{"compound": "gas-phase protonolysis TS for RhCl₃ + HI → RhCl₂I + HCl", "system": "S = 0 pathway", "method": "ωB97X-D3(BJ)", "H-Cl distance (forming bond) [Å]": 1.99, "H-Cl Mayer bond order (forming bond)": 0.17}
{"compound": "gaseous SiCl2(AsH3)⁺", "system": "doublet, cation of: (arsine)dichlorosilicon", "method": "ωB97X-D3(BJ)", "Hirshfeld charge on the Si atom [e]": 0.36, "Hirshfeld charge on each Cl atom [e]": 0.01, "Hirshfeld charge on the arsine ligand [e]": 0.62, "Hirshfeld spin population on the Si atom": 0.64, "Hirshfeld spin population on each Cl atom": 0.11, "Hirshfeld spin population on the arsine ligand": 0.13}